DFT results

rock-salt GeC in Fm-3m, B substituting for C, 1 in 16
functional: PBEsol
average DOS within approximately ±0.4 eV of the Fermi level: 0.351 states/eV per atom

ordered GaAs0.5Sb0.5 in P3m1, neutral Cu_i center, 36-atom supercell
functional: r2SCAN
average DOS within approximately ±0.4 eV of the Fermi level: 0.160 states/eV per atom